Simulation summary

* Sr5Cu3 (space group Fmmm), Cu-site Mn (MnCu) (8-fold site), 1 in 12: r²SCAN+rVV10 density of states within about 0.4 eV of the Fermi level 0.696 states/eV per atom, spin polarisation near the Fermi level -4.30 %, net spin moment of the cell 4.368 μB, largest spin moment on one atom 4.914 μB
* Fe3AuO (space group Cmcm): DFT-PBEsol density of states within about 0.4 eV of the Fermi level 0.700 states/eV per atom, spin polarisation near the Fermi level -46.30 %, largest spin moment on one atom 2.824 μB
* Cs2MgPbAsP (space group Pmm2): DFT-r2SCAN density of states within about 0.4 eV of the Fermi level 0.195 states/eV per atom, energy of mixing from Cs2MgPbP2 and Cs2MgPbAs2 in the P-4m2 structure 0.237 meV/atom
* NaCl-type NpP, Np-site Hf (HfNp), 1 in 16: DFT-r2SCAN density of states within about 0.4 eV of the Fermi level 0.962 states/eV per atom, spin polarisation near the Fermi level 62.96 %, net spin moment of the cell 54.08 μB, largest spin moment on one atom 3.593 μB
* FeAl6Ge2 (space group P31m), Ge-site As (AsGe), 1 in 12: DFT-PBEsol (remark: doubtful: the cells may differ in a second way, such as a distortion that only some of them made, so their differences needn't come from the stated change) density of states within about 0.4 eV of the Fermi level 0.296 states/eV per atom
* ZrSb (space group Cmcm), neutral Zr vacancy (10-fold site), 36-atom cell: DFT-HSE06 density of states within about 0.4 eV of the Fermi level 0.472 states/eV per atom
* FeZnSnO4 (space group Imma), Pb substituting for Sn, 1 in 4: DFT-HSE06 density of states within about 0.4 eV of the Fermi level 0.012 states/eV per atom, net spin moment of the cell 18 μB, largest spin moment on one atom 3.891 μB
* TiTaRu6 (space group P4/mmm), neutral vacancy on the Ru sublattice (VRu) (next to 8 Ru, 2 Ta and 2 Ti), 32-atom cell: SG4 density of states within about 0.4 eV of the Fermi level 1.145 states/eV per atom
* Pt3B (space group P2221): HISS density of states within about 0.4 eV of the Fermi level 0.327 states/eV per atom
* InSnSb (space group P3m1), In-site Zn (ZnIn), 1 in 9: DFT-r2SCAN density of states within about 0.4 eV of the Fermi level 0.420 states/eV per atom
* Ni5InP (space group P4/mmm), Ni-site Ag (AgNi) (12-fold site), 1 in 20: SOGGA density of states within about 0.4 eV of the Fermi level 0.407 states/eV per atom
* CaPdNi3B (space group P6/mmm), B-site C (CB), 1 in 6: DFT-PBEsol density of states within about 0.4 eV of the Fermi level 0.529 states/eV per atom
* Sr2ZrAlO6 (space group Fm-3m), neutral vacancy on the Sr sublattice (VSr), 30-atom cell: DFT-PBEsol density of states within about 0.4 eV of the Fermi level 0.661 states/eV per atom
* HfTiInAl (space group P4mm), neutral Al vacancy, 32-atom cell: r²SCAN+SOC density of states within about 0.4 eV of the Fermi level 0.770 states/eV per atom
* ZrNi4Cu (space group F-43m): MS-PBEl density of states within about 0.4 eV of the Fermi level 0.635 states/eV per atom
* 1T-HfTe2 (space group P-3m1), Hf-site Cd (CdHf), 1 in 9: DFT-r2SCAN density of states within about 0.4 eV of the Fermi level 0.276 states/eV per atom
* Cd5STeSe3 (space group Cm): DFT-PBEsol density of states within about 0.4 eV of the Fermi level 0.311 states/eV per atom
* WAl5 (space group P6322), W-site Hf (HfW), 1 in 6: LAK density of states within about 0.4 eV of the Fermi level 0.218 states/eV per atom
* La3YNi8 (space group Cm), neutral Ni vacancy (site 4 of 4), 36-atom cell: HSEsol density of states within about 0.4 eV of the Fermi level 0.435 states/eV per atom
* Fe13Ge3 (space group Pm-3m), Pd substituting for Ge, 1 in 6: DFT-PBEsol density of states within about 0.4 eV of the Fermi level 0.974 states/eV per atom, spin polarisation near the Fermi level -14.08 %, net spin moment of the cell 53.38 μB, largest spin moment on one atom 2.471 μB
* Y3NiGa3Sn2 (space group P31m), neutral Ga-on-Sn antisite defect (GaSn), 27-atom cell: r²SCAN+SOC density of states within about 0.4 eV of the Fermi level 0.432 states/eV per atom
* MgMoFe4 (space group F-43m): DFT-PBEsol (remark: doubtful) density of states within about 0.4 eV of the Fermi level 0.995 states/eV per atom, spin polarisation near the Fermi level -6.92 %, largest spin moment on one atom 1.611 μB
* Sc3As2Te (space group P63/mmc): r²SCAN+SOC density of states within about 0.4 eV of the Fermi level 0.299 states/eV per atom
* Mo, substitutional Li (LiMo), 1 in 32: HISS (remark: doubtful) density of states within about 0.4 eV of the Fermi level 0.405 states/eV per atom
* L12 AuCu3 (space group Pm-3m), Pt substituting for Au, 1 in 8: r²SCAN+rVV10 density of states within about 0.4 eV of the Fermi level 0.264 states/eV per atom
* HfNb2P (space group Cmcm), Hf-site Ti (TiHf), 1 in 6: AM05 density of states within about 0.4 eV of the Fermi level 0.547 states/eV per atom
* D022 TiAl3, Ti-site Au (AuTi), 1 in 9: r²SCAN-L density of states within about 0.4 eV of the Fermi level 0.446 states/eV per atom
* HfPt6Ag (space group P4/mmm), neutral Ag-on-Hf antisite defect (AgHf), 32-atom cell: DFT-HSE06 density of states within about 0.4 eV of the Fermi level 0.675 states/eV per atom
* Zr2WSi2 (space group P4/mbm), neutral vacancy on the W sublattice (VW), 30-atom cell: r²SCAN+SOC density of states within about 0.4 eV of the Fermi level 0.367 states/eV per atom
* Ti2CSi MAX phase, Si-site Bi (BiSi), 1 in 8: mTASK density of states within about 0.4 eV of the Fermi level 0.351 states/eV per atom
* Ta2MoN3 (space group P-6m2), neutral vacancy on the Mo sublattice (VMo), 24-atom cell: BEEF-vdW density of states within about 0.4 eV of the Fermi level 0.326 states/eV per atom
* Ca2Pt3CuGa4 (space group P-4m2), neutral Ca-on-Pt antisite defect (CaPt) (4-fold site), 30-atom cell: DFT-r2SCAN density of states within about 0.4 eV of the Fermi level 0.462 states/eV per atom